Simulation summary

| Crystal | Symmetry | Functional | Remark | Result |
|---|---|---|---|---|
| PbGe$_{3}$Sn$_{2}$S$_{2}$Se$_{4}$ | Amm2, No. 38 | rev-vdW-DF2 | - | ΔE$_{f}$ -0.4 eV/atom |
| Ag$_{2}$K$_{2}$Rb$_{2}$AsP | Pm, No. 6 | r²SCAN+rVV10 | - | ΔE$_{f}$ -0.4 eV/atom |
| Th3P4-type Ti$_{3}$N$_{4}$ | - | PBEsol | - | lowest Γ-point phonon frequency excluding acoustic modes (imaginary reported as negative) 181.3 cm^-1 |
| VTi$_{2}$C$_{2}$N | C2/m, No. 12 | PBEsol | doubtful: it relaxed to a cell whose proportions differ from the given one's by over 8% | calculated VBM–CBM gap 0.0 eV |